Calculations on Nb14WFe (P4/mmm) with r2SCAN yield a unit-cell edge length a of 6.501 angstrom and a cell parameter along the c axis of 6.546 angstrom. Calculations on InGa6As4Sb3 (P1) with r2SCAN yield a unit-cell edge length a of 4.191 angstrom, a cell length b of 7.273 angstrom and a cell parameter along the c axis of 12.54 angstrom. Calculations on In_{Hg} in GaHg₂AgSe₄ (I4̄2m) (1 in every 8 substituted) with r2SCAN yield a unit-cell edge length a of 6.115 angstrom, a cell parameter along the c axis of 11.76 angstrom, a mean dopant-site bond length (CN = 4) of 2.645 angstrom and a change in average atomic volume of 0.978 %. With r2SCAN, we obtain for In substituting for Zn (site 1 of 2) in BeZn3O4 (Pmn21) (1 in 12) a unit-cell edge length a of 6.231 angstrom, a cell length b of 5.389 angstrom, a cell parameter along the c axis of 5.054 angstrom, a mean dopant-site bond length (CN = 4) of 2.121 angstrom and a change in average atomic volume of 2.729 %.